Computed values

With PBEsol + Boltzmann transport with electron-phonon scattering, we obtain for YCoC2 in Amm2 (axes a < b < c) (remark: the same calculation in r2SCAN missed its lab check on Hall coefficients for a constant mean free path; the functionals disagree on the Hall coefficient's sign) an ordinary RH at 295 K (H ∥ a, low-field limit, negative if electron-like) of 5.71 ×10⁻¹⁰ m³/C, a normal Hall coefficient at 295 K (low field along b, negative for n-type conduction) of 2.95 ×10⁻¹⁰ m³/C, a RH (ordinary, B → 0, B ∥ c, T = 295 K, negative if electron-like) of -6.46 ×10⁻¹⁰ m³/C, an ordinary ⟨RH⟩ (295 K, B → 0, orientation average) of 0.734 ×10⁻¹⁰ m³/C and a Hall mobility μH limited by electron-phonon scattering (T = 295 K, from orientationally averaged quantities) of 1.6 cm²/Vs.
Calculations on the reaction O-H* + Hf(NEtMe)4 → O-Hf(NEtMe)3* + HNEtMe (Hf(NEtMe)4 = tetrakis(ethylmethylamido)hafnium) at a full inhibitor layer of butanethiol (bound by BuSH + OH* → C4H9S* + H2O; 3.3 per nm²), less one molecule per cell, on OH-terminated amorphous HfO2 (6.7 OH nm⁻²) (A = 1.19 nm², P = 10 Pa) with transition-state theory on r²SCAN+rVV10 (remark: not checked against measurements; one patch of a glass that a learned potential made; with estimated vibrations) yield a log10 of the desorption rate constant of the gaseous product in s⁻¹ at 250 °C of 12.7 and a decadic logarithm of the reaction probability per incident molecule at 250 °C of -0.5.
With LAK + Boltzmann transport with a constant relaxation time, we obtain for CuS2 in Pnnm (at the r2SCAN equilibrium geometry, lattice constants ordered c < a < b) (remark: the same calculation in r2SCAN missed its lab check on Hall coefficients for a constant mean free path) an ordinary RH at 295 K (H ∥ a, low-field limit, negative if electron-like) of 1.70 ×10⁻¹⁰ m³/C, a normal Hall coefficient at 295 K (low field along b, negative for n-type conduction) of 2.09 ×10⁻¹⁰ m³/C, a RH (ordinary, B → 0, B ∥ c, T = 295 K, negative if electron-like) of 2.90 ×10⁻¹⁰ m³/C and an ordinary ⟨RH⟩ (295 K, B → 0, orientation average) of 2.23 ×10⁻¹⁰ m³/C.
Calculations on pyrrolidine adsorbed on α-cristobalite SiO2(101) with 4.9 single silanols per nm² (coverage 0.61 per nm², intact) with r²SCAN+rVV10 yield an O-H(surf)···N hydrogen bond length (shortest, H···N) of 1.41 Å and a maximum change in C–N bond length upon adsorption of 0.015 Å.
With transition-state theory on r²SCAN+rVV10 (no better than guessing on published processes), we obtain for the initial uptake of trimethylaluminium after the inhibitor bis(dimethylamino)dimethylsilane (100 Pa; a layer with a one-molecule gap in each cell wherever it stays) on clean Cu(111) compared with amorphous Al2O3 with an OH density of 7.2 nm⁻² (at 10 Pa precursor) (remark: this method missed its lab check on sticking probabilities; first steps on ideal surfaces, not a film's selectivity; one patch of a glass that a learned potential made; the limits are for a further step that takes 1 s or no time; the slab has a lower form; this approach missed its lab check on selectivity) a lower limit of log_10[R_uptake(Cu(111))/R_uptake(Al2O3)] at 150 °C of -2.6 and a log10(uptake rate on Cu(111) / uptake rate on Al2O3) at 150 °C, upper limit of 0.0.
Calculations on wurtzite ZnO with Mg on 33.3% of the cation sites ((0001) film at -3% biaxial strain, one quasi-random Zn32Mg16O48 cell, single domain) with r2SCAN meta-GGA (remark: not checked against measurements) yield a C11 of 217 GPa, a C12 of 133 GPa, a C13 of 115 GPa, a C33 of 264 GPa and a C44 of 34 GPa.
With r²SCAN+rVV10, we obtain for a free-standing brookite TiO2(001) slab with 6 cation layers (orientation given for a 9.2 × 5.4 × 5.1 Å bulk cell, each surface carrying 1 adsorbed NH3 per 50 Å²) (remark: not checked against measurements) a surface energy σ (mean of both faces, relative to the crystal and free NH3 at 0 K) of 0.99 J/m^2.
Calculations on the reactant complex of the gas-phase addition WO2Cl2 + HCHO → W(HCOO)(OH)Cl2 (singlet) with PBE0-D3(BJ)//ωB97X-D3(BJ) (remark: not checked against measurements; strong spin-orbit coupling is left out) yield a ΔH_298 with respect to the isolated reactants of -37.2 kJ/mol.
With ωB97M-V/SMD//B3LYP-D4 with no outer waters, we obtain for [AuBr(H2O)3]²⁺ dissolved in water (four-coordinate square planar, total spin 0) an IAO partial charge of Au of 1.40 e, a net charge on the Br ligand from IAO population analysis of -0.27 e, a mean q_IAO per H₂O ligand of 0.29 e and a maximum hydrogen IAO charge of 0.480 e.
Calculations on the reaction Ni(acac)* + H* → Ni* + Hacac* on Al/Ni-terminated NiAl(110) (Hacac: acetylacetone (enol), acac: acetylacetonate) with optB88-vdW//rev-vdW-DF2 (remark: the same calculation in rev-vdW-DF2 missed its lab check; the saddle is only one stage's, and another may be higher; DFT didn't follow the whole path) yield an activation barrier with respect to the separately adsorbed reactants of 1.53 eV.
With r2SCAN meta-GGA, we obtain for N on O's site in amorphous In-Ga-Zn oxide (In:Ga:Zn = 1:1:4) (at an O site originally bonded to Ga at 1.82 Å, Zn at 1.90 Å, Zn at 1.94 Å, Fermi level at the conduction band minimum, against ½N2 and ½O2) (remark: a learned potential made the glass; not checked against measurements, and a related check on crystals missed; a single hole may be bound too weakly; one site in one model) a ΔEf (charge 0) of 4.37 eV.
Calculations on the gas-phase reaction AlMe2Cl(NH3) → AlMe2Cl + NH3 with a collision-limit estimate on ωB97M-V//PBE0-D3(BJ) (remark: not checked against measurements) yield an upper limit of log10 k∞ (k∞ in s⁻¹) at 200 °C of 5.1, an upper limit of log10 k∞ (k∞ in s⁻¹) at 300 °C of 7.2 and an upper limit of log10 k∞ (k∞ in s⁻¹) at 400 °C of 8.6.
Calculations on Rh7Mg4As6 in Im-3m (structure optimized with r2SCAN) with HSE06 + Boltzmann transport with a constant mean free path (remark: the same calculation in r2SCAN missed its lab check) yield a weak-field ordinary Hall coefficient at 295 K of 8.47 ×10⁻¹⁰ m³/C.
Calculations on the reaction WF6* + Si* → WF5* + SiF* on the W(110) surface with optB88-vdW//rev-vdW-DF2 (remark: this method puts whole depositions too far uphill; an adsorbed state has a lower form, perhaps behind a barrier) yield a ΔE of reaction with adsorbates at infinite separation of -2.15 eV.
Calculations on an O atom (bonded to 1 In, 1 Ga and 1 Zn; 2.60 Å from the defect) at interstitial H (charge -1; as H on metal; nearest metals Zn at 1.8 Å, In at 1.9 Å, Zn at 2.7 Å, Ga at 2.7 Å and In at 2.8 Å) in amorphous InGaZnO4 of low density (5.24 g/cm³) with LAK on r²SCAN geometries (remark: such values missed their lab check; a learned potential made the glass; usually not the lowest form at this charge; includes a lasting rearrangement of the glass) yield an oxygen-17 quadrupolar coupling C_Q of 4.95 MHz.
With r2SCAN meta-GGA, we obtain for an O atom (neighbours Ga at 1.89 Å (which has 4 O), Zn at 1.97 Å (3 O), Zn at 2.09 Å (5 O), In at 2.16 Å (5 O); 2.58 Å from the defect) at an O vacancy (charge +2; the missing O was bonded to 2 In and 2 Zn; nearest metals In at 2.2 Å, In at 2.3 Å, Zn at 2.4 Å, Zn at 2.8 Å and Zn at 3.0 Å) in amorphous In-Ga-Zn oxide (In:Ga:Zn = 3:1:1) (remark: not checked against measurements; a learned potential made the glass; without the cell's charged background, about 0.2 eV higher per unit of positive charge; with the core hole its sign may differ) an initial-state chemical shift of the O 1s binding energy from its mean in the defect-free film of 0.93 eV and an O 1s binding energy shift without final-state effects, relative to the same atom in the absence of the defect of 0.58 eV.
With r2SCAN meta-GGA, we obtain for the N_O defect in a-In-Ga-Zn-O with a cation ratio of In:Ga:Zn = 4:2:3 (charge 0, with N bonded to Zn at 1.86 Å, Ga at 1.89 Å, In at 2.17 Å) (remark: a learned potential made the glass) a Bader partial charge on that nitrogen of -1.17 e.
With r2SCAN meta-GGA, we obtain for H interstitial in amorphous Ga-Zn-O (Ga:Zn = 5:1) (q = -1, H–Ga = 1.66 and 1.87 Å, nearest O at 2.24 Å from H) (remark: a learned potential made the glass; this method's wavenumbers just missed their lab check) a highest-frequency H vibrational mode (harmonic) of 1666 1/cm and a net atomic charge of H from Bader analysis of -0.48 e.
Calculations on antipolar orthorhombic (Pbca) ZrO2 doped with 18.8 cat.% Al, charge-compensated by oxygen vacancies on 4.69% of the O sites (zero pressure, one Zr26Al6O61 SQS) with DFT (PBEsol) (remark: not checked against measurements; the polar phase is strongly distorted) yield a ΔE vs. Pca2_1 of -9.1 meV per formula unit.
With r²SCAN+rVV10, we obtain for wurtzite Al0.67Sc0.33N with Mg on 4.17% of the cation sites and O on 4.17% of the anion sites (stress-free, one quasi-random Al30Sc16Mg2N46O2 cell) a mean basal-plane Born effective charge of Al (⊥ c) of 2.63 e, a mean Born dynamical charge of Al along [0001] or [001] (c axis) of 2.75 e, a mean basal-plane Born effective charge of Sc (⊥ c) of 3.01 e, a mean Born dynamical charge of Sc along [0001] or [001] (c axis) of 3.29 e, a mean basal-plane Born effective charge of Mg (⊥ c) of 1.90 e and a mean Born dynamical charge of Mg along [0001] or [001] (c axis) of 2.12 e.
Calculations on SiCl3(a) → SiCl2(a) + Cl(a) on the Cu(111) facet with rev-vdW-DF2 yield a TS Si···Cl distance (bond cleavage) of 2.68 Å, a TS imaginary mode frequency with a frozen slab (absolute value) of 87 1/cm, a net charge on the adsorbate at the saddle point (Bader partitioning) of -0.35 e and a zero-point energy correction to the forward activation energy of -0.02 eV.
With PBE0-D3(BJ)/SMD//B3LYP-D4, we obtain for hydrolytic cleavage of the silicon–nitrogen bond of the SiCN model compound Si(CH3)3-NHSiH3 by H3O⁺ in aqueous acid (with 3 extra explicit water molecules and 1 M etchant, via a direct route with no adduct, other than the lowest route identified) (remark: this method missed its lab check; ωB97M-V's Si-N barriers are far below those from measured etch rates) a largest free energy barrier at 25 °C measured from the reactants or any preceding minimum of 36.5 kJ/mol.
With ωB97M-V//ωB97X-D3(BJ), we obtain for the gas-phase dissociation TiO⁺ → Ti⁺ + O (remark: not checked against measurements; unsure, as CCSD(T) disagrees) a dissociation energy (T = 0 K) of 6.33 eV.
Calculations on a Zn atom (with a share of the trapped electrons; neighbours O at 1.95 and 1.96 Å; nearest metal Zn at 2.59 Å; 1.35 Å from the defect) at an O vacancy (charge 0; the missing O was bonded to 1 In and 3 Zn; nearest metals Zn at 1.4 Å, Zn at 1.8 Å, Zn at 1.9 Å, In at 2.3 Å and Zn at 3.0 Å) in amorphous In-Zn-O with In:Zn = 1:1 with r2SCAN meta-GGA (remark: a learned potential made the glass) yield a Δns in the atomic sphere relative to the same atom without the defect of 0.12.